Computed values

With unimolecular rate theory on ωB97M-V//PBE0-D3(BJ), we obtain for gaseous IrH(PF3)4 (partial pressure 10 Pa in 100 Pa of N2) (remark: this method missed its lab check on main-group rates) a lg(k_upper / s⁻¹) at 200 °C, one-step unimolecular decomposition, sum over channels of 1.5.
Calculations on gaseous RhF4 (10 Pa in 100 Pa of N2) with unimolecular rate theory on CCSD(T)//PBE0-D3(BJ) (remark: the same calculation in ωB97M-V missed its lab check on main-group rates; a large T1 diagnostic; the program warned about an electronic state) yield a lg(k_upper / s⁻¹) at 100 °C, one-step unimolecular decomposition, sum over channels of -20.2, a lg(k_upper / s⁻¹) at 200 °C, one-step unimolecular decomposition, sum over channels of -13.1, a lg(k_upper / s⁻¹) at 300 °C, one-step unimolecular decomposition, sum over channels of -8.6, a lg(k_upper / s⁻¹) at 400 °C, one-step unimolecular decomposition, sum over channels of -5.5 and a conservative (lower-bound) decomposition temperature, total one-step unimolecular rate of 0.01 s⁻¹ of 570 °C.
With unimolecular rate theory on ωB97M(2)//PBE0-D3(BJ), we obtain for gaseous Al(CH3)I2 (partial pressure 10 Pa in 100 Pa of N2) (remark: the same calculation in ωB97M-V missed its lab check on main-group rates) a lg(k_upper / s⁻¹) at 100 °C, one-step unimolecular decomposition, sum over channels of -29.7.
Calculations on gaseous Mo(CH2CHCH2)4 (partial pressure 10 Pa in 100 Pa of N2) with unimolecular rate theory on CCSD(T)//PBE0-D3(BJ) (remark: the same calculation in ωB97M-V missed its lab check on main-group rates; the program warned about an electronic state) yield a lg(k_upper / s⁻¹) at 300 °C, one-step unimolecular decomposition, sum over channels of 1.3.
Calculations on gaseous RuH2(PF3)4 (10 Pa in 100 Pa of N2) with unimolecular rate theory on ωB97M-V//PBE0-D3(BJ) (remark: this method missed its lab check on main-group rates) yield a lg(k_upper / s⁻¹) at 200 °C, one-step unimolecular decomposition, sum over channels of -0.7 and a lg(k_upper / s⁻¹) at 300 °C, one-step unimolecular decomposition, sum over channels of 2.8.